First-principles data

CCSD(T)//ωB97X-D3(BJ) predicts that the gas-phase dissociative electron attachment e⁻ + MoMeCl2 → MoMeCl + Cl⁻ (remark: not checked against measurements) has an E$_{th}$ (thermochemical, 0 K) of 0.54 eV.

PBE0-D3(BJ)//ωB97X-D3(BJ) predicts that the electron-induced heterolytic cleavage TiF$_{4}$(NH$_{3}$) → TiF$_{3}$(NH$_{3}$)⁺ + F⁻ in the gas phase (remark: not checked against measurements) has an E$_{th}$ (thermochemical, 0 K) of 9.26 eV.

CCSD(T)//ωB97X-D3(BJ) gives the gas-phase ion-pair formation e⁻ + acnac → CH3C(O)CHC(CH3)NCH2⁺ + H⁻ + e⁻ (parent molecule: the neutral radical of the 4-methylamino-3-penten-2-onato ligand) (remark: not checked against measurements) an E$_{th}$ (thermochemical, 0 K) of 9.33 eV.

r²SCAN-D4//ωB97X-D3(BJ) predicts that the gas-phase dissociative electron attachment e⁻ + SiMeCl3 → SiCl3⁻ + CH3 (remark: not checked against measurements) has an E$_{th}$ (thermochemical, 0 K) of 0.98 eV.

r²SCAN-D4//ωB97X-D3(BJ) gives dissociative electron attachment to gas-phase RuHF$_{3}$ yielding RuHF$_{2}$⁻ + F (remark: not checked against measurements; a ground state's spin is unsure) an E$_{th}$ (thermochemical, 0 K) of 1.48 eV.

r²SCAN-D4//ωB97X-D3(BJ) predicts that the gas-phase dissociative ionization e⁻ + GaMe(NH3) → Ga(NH3)⁺ + CH3 + 2 e⁻ (remark: not checked against measurements) has an E$_{th}$ (thermochemical, 0 K) of 7.54 eV.

PBE0-D3(BJ)//ωB97X-D3(BJ) predicts that the gas-phase dissociative electron attachment e⁻ + SiCpF2 → SiF2 + Cp⁻ (remark: not checked against measurements) has an E$_{th}$ (thermochemical, 0 K) of -0.56 eV.

PBE0-D3(BJ)//ωB97X-D3(BJ) gives the gas-phase dissociative ionization e⁻ + i-C3F7OCH3 → CH3OC(CF3)2 + F⁺ + 2 e⁻ (parent molecule: heptafluoroisopropyl methyl ether) an E$_{th}$ (thermochemical, 0 K) of 21.96 eV.

B2GP-PLYP-D3(BJ)//ωB97X-D3(BJ) gives the gas-phase dissociative ionization e⁻ + Zr(OMe)4(OH2) → Zr(OMe)3(OH2)⁺ + OCH3 + 2 e⁻ (remark: not checked against measurements) an E$_{th}$ (thermochemical, 0 K) of 9.37 eV.

ωB97M-V//ωB97X-D3(BJ) gives the electron-induced heterolytic cleavage CClBr$_{3}$ → CClBr$_{2}$⁺ + Br⁻ in the gas phase (remark: not checked against measurements) an E$_{th}$ (thermochemical, 0 K) of 6.82 eV.

r²SCAN-D4//ωB97X-D3(BJ) gives the gas-phase dissociative ionization e⁻ + CoCp(CO)(N2) → Co(CO)(N2)⁺ + Cp + 2 e⁻ (remark: not checked against measurements; a ground state's spin is unsure) an E$_{th}$ (thermochemical, 0 K) of 10.54 eV.

PBE0-D3(BJ)//ωB97X-D3(BJ) predicts that the gas-phase dissociative electron attachment e⁻ + Si(CH2Ph)(OMe)3 → Si(CH2Ph)(OMe)2 + OCH3⁻ (remark: not checked against measurements) has an E$_{th}$ (thermochemical, 0 K) of 3.55 eV.

r²SCAN-D4//ωB97X-D3(BJ) gives the gas-phase ion-pair formation e⁻ + Si2F6 → SiF3⁺ + SiF3⁻ + e⁻ (parent molecule: hexafluorodisilane) (remark: not checked against measurements) an E$_{th}$ (thermochemical, 0 K) of 10.48 eV.

PBE0-D3(BJ)//ωB97X-D3(BJ) predicts that dissociative electron attachment to gas-phase SnFCl$_{3}$ yielding SnCl$_{3}$⁻ + F (remark: not checked against measurements) has an E$_{th}$ (thermochemical, 0 K) of 0.43 eV.

PBE0-D3(BJ)//ωB97X-D3(BJ) gives the gas-phase dissociative electron attachment e⁻ + WF(NH2) → W(NH2) + F⁻ (remark: not checked against measurements; a ground state's spin is unsure) an E$_{th}$ (thermochemical, 0 K) of 2.74 eV.

PBE0-D3(BJ)//ωB97X-D3(BJ) predicts that dissociative electron attachment to gas-phase FeOF$_{2}$ yielding FeF$_{2}$⁻ + O (remark: not checked against measurements; the double hybrid and the other functionals disagree) has an E$_{th}$ (thermochemical, 0 K) of 0.75 eV.

PBE0-D3(BJ)//ωB97X-D3(BJ) gives dissociative electron ionisation of an isolated WHCl$_{3}$ molecule into WHCl$_{2}$⁺, atomic chlorine and 2 outgoing electrons (remark: not checked against measurements) an E$_{th}$ (thermochemical, 0 K) of 12.41 eV.

r²SCAN-D4//ωB97X-D3(BJ) gives the gas-phase dissociative electron attachment e⁻ + AlMe3(NCMe) → AlMe2(NCMe) + CH3⁻ (NCMe: acetonitrile) (remark: not checked against measurements) an E$_{th}$ (thermochemical, 0 K) of 2.92 eV.

PBE0-D3(BJ)//ωB97X-D3(BJ) predicts that the gas-phase ion-pair formation e⁻ + CF2=CFCH=CH2 → CH2CHCFCF⁺ (rearranged) + F⁻ + e⁻ (parent molecule: 1,1,2-trifluoro-1,3-butadiene) (remark: not checked against measurements) has an E$_{th}$ (thermochemical, 0 K) of 9.06 eV.

CCSD(T)//ωB97X-D3(BJ) gives the gas-phase dissociative electron attachment e⁻ + Ge(SiH3)4 → Ge(SiH3)3⁻ + SiH3 (remark: not checked against measurements) an E$_{th}$ (thermochemical, 0 K) of 0.46 eV.

ωB97M-V//ωB97X-D3(BJ) gives the gas-phase dissociative electron attachment e⁻ + SiMe2(NEtMe) → SiMe2⁻ + NEtMe (remark: not checked against measurements) an E$_{th}$ (thermochemical, 0 K) of 2.42 eV.

ωB97M-V//ωB97X-D3(BJ) predicts that the gas-phase dissociative electron attachment e⁻ + TaO(OMe)2 → Ta(OMe)2 + O⁻ (remark: not checked against measurements; a ground state's spin is unsure) has an E$_{th}$ (thermochemical, 0 K) of 6.06 eV.

PBE0-D3(BJ)//ωB97X-D3(BJ) predicts that dissociative electron ionisation of an isolated RhClBr molecule into RhCl⁺, atomic bromine and 2 outgoing electrons (remark: not checked against measurements) has an E$_{th}$ (thermochemical, 0 K) of 11.64 eV.

CCSD(T)//ωB97X-D3(BJ) gives the gas-phase dissociative ionization e⁻ + SnF3Br → SnF3⁺ + Br + 2 e⁻ (remark: not checked against measurements) an E$_{th}$ (thermochemical, 0 K) of 13.20 eV.

PBE0-D3(BJ)//ωB97X-D3(BJ) gives the gas-phase dissociative electron attachment e⁻ + PH2(NMe2) → PH(NMe2)⁻ + H (remark: not checked against measurements) an E$_{th}$ (thermochemical, 0 K) of 2.36 eV.

B2GP-PLYP-D3(BJ)//ωB97X-D3(BJ) predicts that dissociative electron attachment to gas-phase CF$_{3}$COOH yielding CF$_{3}$CO$_{2}$⁻ + H (parent molecule: trifluoroacetic acid) (remark: not checked against measurements) has an E$_{th}$ (thermochemical, 0 K) of 0.31 eV.

B2GP-PLYP-D3(BJ)//ωB97X-D3(BJ) predicts that the gas-phase dissociative ionization e⁻ + GeH3(OSiMe3) → GeH3 + OSiMe3⁺ (rearranged) + 2 e⁻ (remark: not checked against measurements) has an E$_{th}$ (thermochemical, 0 K) of 10.44 eV.

PBE0-D3(BJ)//ωB97X-D3(BJ) predicts that the gas-phase dissociative electron attachment e⁻ + NBr → N + Br⁻ (remark: not checked against measurements) has an E$_{th}$ (thermochemical, 0 K) of -0.90 eV.

B2GP-PLYP-D3(BJ)//ωB97X-D3(BJ) predicts that the gas-phase DEA reaction HfF(OH)$_{3}$ + e⁻ → Hf(OH)$_{3}$ + F⁻ (remark: not checked against measurements) has an E$_{th}$ (thermochemical, 0 K) of 3.57 eV.

B2GP-PLYP-D3(BJ)//ωB97X-D3(BJ) gives the formation of the RuF(CO)⁺/F⁻ ion pair in electron collisions with free RuF2(CO) molecules (remark: not checked against measurements; a ground state's spin is unsure) an E$_{th}$ (thermochemical, 0 K) of 9.64 eV.

ωB97M-V//ωB97X-D3(BJ) predicts that the gas-phase dissociative ionization e⁻ + Si(nPr)Cl3 → SiCl3 + nPr⁺ (rearranged) + 2 e⁻ (remark: not checked against measurements) has an E$_{th}$ (thermochemical, 0 K) of 11.04 eV.

ωB97M-V//ωB97X-D3(BJ) predicts that dissociative electron ionisation of an isolated SiH$_{2}$F$_{2}$ molecule into SiH$_{2}$F⁺, atomic fluorine and 2 outgoing electrons (remark: not checked against measurements) has an E$_{th}$ (thermochemical, 0 K) of 14.77 eV.